Ti3TaWC5 (R3m, rhombohedral) by DFT (r2SCAN) → DOS near E_F (about ±0.4 eV) 0.284 states/eV per atom
Hf3Si (Pm-3n, cubic), substitutional Sc on the Hf site (ScHf), 1 in 24 by DFT (r2SCAN) → unit-cell edge length a 5.375 Å, average distance from the dopant site to its 14 nearest neighbors 3.143 Å, ΔV/V (per-atom volumes) 0.128 %
HMnCl3 (P-1, triclinic), neutral Cl vacancy (VCl) (site 1 of 3), 30-atom cell by DFT (LDA) (remark: not the ground state) → net spin magnetic moment per cell 29 μB, max. atomic spin moment m_s 4.342 μB
(001)-oriented ordered NaBr0.2I0.8 surface (I4/mmm, tetragonal), 15.8 Å film by DFT (r2SCAN) → EA 1.77 eV